First-principles data

BiO4Pa (I41/amd) by DFT-r2SCAN → mass density 10.21 g/cm^3, decomposition energy ΔEd (compound minus competing phases) -75 meV atom⁻¹, cohesive energy Ec 6.17 eV atom⁻¹
MgZn(OH)4 (P-3m1) by r2SCAN+rVV10, for its lowest face → surface energy 0.32 J m-2
LiNaSe2Zn (I-4m2) by DFT-r2SCAN → ε∞ (r2SCAN) 5.01
BGe2O7Si (P1) by a fit to the RPA's screening (on r2SCAN's bands) → reciprocal screening length 1.33 Å⁻¹
lead metagermanate (R-3) by DFT-HSE06 → calculated minimum direct band gap 4.34 eV
RbAuBrCl2 (C2/m) by an independent-particle absorption spectrum (r2SCAN+rVV10, shifted to HSE06's gap) → theoretical maximum solar cell efficiency for a film 50 nm thick 25.1 %, Δn(589 nm) 0.207, index of refraction n for 589 nm light 1.84, calculated absorption onset offset E_onset − Eg 0.09 eV
CsCuMg2Te3 (Ama2) by r2SCAN+rVV10 → mass density 4.49 g/cm^3, decomposition energy ΔEd (compound minus competing phases) 104 meV atom⁻¹, cohesive energy Ec 3.13 eV atom⁻¹
P4PdS5 (P42/mnm) by DFT-r2SCAN → ΔEf -0.29 eV atom⁻¹
trisodium phosphate (Pnma) by DFT-r2SCAN → high-frequency relative permittivity 2.30, lowest optical phonon frequency 60 1/cm, maximum phonon frequency ω_max at Γ (with NAC) 1113 1/cm, dielectric factor 1/ε∞ − 1/ε0 in the Fröhlich coupling 0.309
Ca2PdSiC6 (P-6m2) by DFT-PBEsol → ΔEf -0.35 eV atom⁻¹
CoHfSi (Pnma) by DFT-r2SCAN → total magnetic moment per atom 0.27 μ_B/atom
AgBi2PbRb4 (Pma2) by r2SCAN+rVV10 → cell volume per atom 40.9 Å³/atom
Ca2H5NiRh (P4/mmm) by DFT-r2SCAN → electrical resistivity at 300 K 4.7 μΩ·cm
PoSiZr (P4/nmm) by rev-vdW-DF2 → calculated electronic band gap 0.00 eV
AcKO6Zr2 (Cm) by at 0 K, PBEsol → maximum clamped Pockels coefficient r^S 8.59 pm/V, max. n³r^S 91.1 pm/V, maximum clamped n³r/ε (ε along the applied field) 2.84 pm/V
In2Po (P-3m1) by r2SCAN+rVV10 → calculated electronic band gap 0.00 eV